{"formula": "NaAg2NpCl8", "sg": "No. 2", "xc": "r2SCAN+rVV10", "minimum silver–chlorine bond distance d_min [Å]": 2.41, "minimum neptunium–chlorine bond distance d_min [Å]": 2.57, "minimum sodium–chlorine bond distance d_min [Å]": 2.78}
{"formula": "Pd3CrTe8", "sg": "No. 12", "xc": "r2SCAN+rVV10", "minimum chromium–tellurium bond distance d_min [Å]": 2.69, "minimum palladium–tellurium bond distance d_min [Å]": 2.69}
{"formula": "Sc2W3Si4", "sg": "No. 62", "xc": "DFT-r2SCAN", "shortest Si–Si bond length [Å]": 2.48, "minimum tungsten–silicon bond distance d_min [Å]": 2.49, "minimum scandium–silicon bond distance d_min [Å]": 2.69}
{"formula": "Ta6VW5", "sg": "No. 71", "xc": "DFT-r2SCAN", "minimum tantalum–tungsten bond distance d_min [Å]": 2.77, "minimum tantalum–vanadium bond distance d_min [Å]": 2.79}